Simulation summary

Calculations on the recoil ejection of CuF from the surface of copper (111) (clean starting surface, added fluorine coverage 6.1 nm⁻²) (kick along the outward normal to the group CuF as a whole with ligands that it shared with its neighbours, which has 9 Cu-Cu and 2 F-Cu bonds to the surface and whose Cu lies 1.44 Å below the highest atom, 0.66 nm² cell at 0 K) with r2SCAN molecular dynamics (remark: not checked against measurements) yield an outward kinetic energy left to the CuF once it has escaped (estimated after a recoil of 5.445 eV) of 0.21 eV and an outward kinetic energy left to the CuF once it has escaped (estimated after a recoil of 7.269 eV) of 2.32 eV.